First-principles data

HfNbO4 (Pc) was studied in SevenNet-l3i5 (machine-learned potential), where its formation energy equals -2.9 eV/atom.

Within optB88-vdW, TaNb2AsO10 (Amm2) (remark: doubtful: it includes the strain energy of another functional's geometry) is found to have a formation energy of -2.4 eV/atom.

rhombohedral BaEu2WO6 (R-3, No. 148) was studied in PBE+U, where its formation energy equals -2.9 eV/atom.

Within DFT (LDA), orthorhombic PbSi3C2Ge2 (Cmm2, No. 35) (remark: doubtful: it includes the strain energy of another functional's geometry) is found to have a formation energy of 0.4 eV/atom.

monoclinic PtNi5 (P2/m, No. 10) was studied in optB88-vdW (remark: doubtful: it includes the strain energy of another functional's geometry), where its formation energy equals 0.0 eV/atom.

Within DFT-PBE, tetragonal Ti4CrAs (P4/mcc, No. 124) is found to have a formation energy of -0.3 eV/atom.

Within DFT-PBE, Lu4CoGa6Al6 (Im-3m) is found to have a formation energy of -0.5 eV/atom.

trigonal InAgOTe (P3m1, No. 156) was studied in r2SCAN+D3(BJ)-ATM, where its formation energy equals -0.5 eV/atom.